Simulation summary

formula & case & theory & remark & result \\
\hline
a free-standing (112) film of 8 cation layers cut from tetragonal (P42/nmc) ZrO2 & indexed on a 3.6 × 3.6 × 5.2 Å cell, at +3% biaxial strain, bare & r2SCAN on r2SCAN+rVV10 geometries & not checked against measurements; it may have no barrier to the lower form; only metastable & E$_{surf}$ (mean of both faces, relative to the equally strained crystal) 1.6 J/m²; total energy referenced to the zero-strain bulk monoclinic phase (space group P21/c) 608.3 meV per cation; absolute vacuum-level difference between the two surfaces 0.01 eV \\
free-standing Hf$_{0.5}$Zr$_{0.5}$O$_2$ slab (parent phase: tetragonal P42/nmc, orientation: (112), cation layers: 8) & planes indexed in a 3.6 × 3.6 × 5.2 Å lattice, alternating hafnium and zirconium planes, NH replacing oxygen at 1 site(s) per 37 Å² on each face & r2SCAN on r2SCAN+rVV10 geometries & not checked against measurements; it may have no barrier to the lower form; only metastable & E$_{surf}$ (mean of both faces, relative to the crystal and free NH3 and H2O at 0 K) 2.2 J/m²; relative energy ΔE with the bulk m-phase (P21/c) and isolated NH$_3$ and H$_2$O at 0 K as reference states 729.9 meV per cation \\
a free-standing (100) film of 6 cation layers cut from antipolar orthorhombic (Pbca) HfO2 & indexed on a 10.0 × 5.2 × 5.0 Å cell, at +3% biaxial strain, bare & r2SCAN on r2SCAN+rVV10 geometries & not checked against measurements; it may have no barrier to the lower form; only metastable & E$_{surf}$ (mean of both faces, relative to the equally strained crystal) 1.9 J/m²; total energy referenced to the zero-strain bulk monoclinic phase (space group P21/c) 667.8 meV per cation; absolute vacuum-level difference between the two surfaces 0.00 eV \\
freestanding (101)-oriented rutile GeO$_2$ (P42/mnm) film 6 cation layers thick & 2×1 surface unit cell, area 46 Å², HCl adsorbed on both sides, 2 on each & one-shot HSE06 on r2SCAN+rVV10 orbitals and geometries & not checked against measurements & E$_{surf}$ (mean of both faces, relative to the crystal and free HCl at 0 K) 0.7 J/m²; total energy minus the energies of bulk rutile (P42/mnm) and isolated HCl at 0 K 174.2 meV per cation; total-energy change on adsorption per HCl added to the pristine slab (negative if stabilizing) -1.271 eV \\